DFT results

bare (100) facet of NiO, etch step *Ni + *OH + HCl(g) → *Ni-Cl + H2O(g) (HCl turning OH into H2O; once the site has reacted with 1 HCl), 1.38 nm² supercell by HSE06-D3(BJ)//r2SCAN+rVV10 (remark: not checked against measurements; a barrierless path may exist; no Hubbard U) -> activation barrier (from the adsorbed state) 0.75 eV, transition-state energy (relative to the separated reactants) 0.16 eV, reverse barrier (from the adsorbed products) 0.10 eV
amorphous indium-zinc oxide (1:5 In:Zn), O atom (bonded to 1 In and 3 Zn at 1.96 to 2.09 Å), no defects, quench #1 by LAK on r2SCAN geometries (remark: such values missed their lab check; a learned potential made the glass) -> quadrupole coupling C_Q of ¹⁷O -1.82 MHz